First-principles data

Compound & Symmetry & Functional & Remark & low-frequency dielectric constant & measured \\
\hline
KMnP & P4/nmm & r2SCAN+rVV10 and HSE06 & - & 9.4 & - \\
MgGaAlO4 & P4122 & r2SCAN & - & 8.6 & - \\
Ca$_2$Ti$_7$O$_{16}$ & R-3 & r2SCAN & - & 63.0 & - \\
BaSe$_2$F$_{10}$ & C2/c & r2SCAN and r2SCAN+rVV10 & - & 7.6 & - \\
CaZn(CO$_3$)$_2$ & R-3 & r2SCAN & - & 9.3 & - \\
Ba$_7$Zr(BO$_3$)$_6$ & R-3 & r2SCAN & - & 12.4 & - \\
CdRhF$_6$ & R-3 & r2SCAN and HSE06 & - & 5.8 & - \\
SrMgSn(PO$_4$)$_2$ & P-1 & r2SCAN & - & 9.0 & - \\
FeTaO4 & C2/m & r2SCAN+U and HSE06 & - & 16.6 & - \\
VF$_2$ & P4$_2$/mnm & r2SCAN+U and HSE06 & - & 4.2 & - \\
BiMg$_2$GaO$_6$ & R3 & r2SCAN & - & 13.1 & - \\
K$_2$MnV$_2$O$_7$ & P-42$_1$m & r2SCAN+U and HSE06 & - & 6.7 & - \\
Yb$_2$O$_2$(CN$_2$) & P-3m1 & r2SCAN and HSE06 & - & 11.1 & - \\
MnMoF$_5$ & C2/c & r2SCAN+U and HSE06 & - & 9.0 & - \\
Ba$_3$Fe$_2$RhO$_9$ & P-3m1 & r2SCAN+U and HSE06 & - & 50.0 & - \\
Ba$_2$LaTaO$_6$ & C2/m & r2SCAN & - & 38.5 & Ba(La0.5Ta0.5)O3 (alloy): static permittivity = 37 (ceramic, microwave) \\
Ba6Ni7F26 & Immm & r2SCAN+U and HSE06 & has imaginary modes & 9.9 & - \\
BaLaAgTeSe2 & Cmcm & r2SCAN and r2SCAN+rVV10 & - & 14.8 & - \\
CaCuO$_2$ & Cmcm & r2SCAN and HSE06 & - & 12.4 & - \\
ZrI$_4$ & C2/c & r2SCAN and r2SCAN+rVV10 & - & 7.5 & - \\
Na$_4$SnSe$_4$ & P-42$_1$c & r2SCAN and r2SCAN+rVV10 & - & 8.2 & - \\
Mn2Hf3S8 & C2/m & r2SCAN and PBEsol+U & - & 24.3 & - \\
Ba3Mn2TiO9 & P63/mmc & r2SCAN+U and HSE06 & - & 36.4 & - \\
SrZn$_2$F$_6$ & P-31m & r2SCAN & - & 7.4 & - \\